Simulation summary

| formula | system | functional | remark | defect-induced initial-state Ge 2p CLS of a single atom at 4.2 Å from the centre of the defect [eV] | defect-induced initial-state Ge 2p CLS of a single atom at 4.3 Å from the centre of the defect [eV] |
|---|---|---|---|---|---|
| (001)Ge/GeO2 structure | O vacancy (charge 0; 0.9 Å into the Ge from the interface; nearest its centre are Ge at 1.4 Å, Ge at 1.6 Å and O at 2.2 Å) in a stack | PBEsol on HSE06 geometries | atoms' shifts narrowly missed their lab check; one small model of the interface | 0.05 | 0.01 |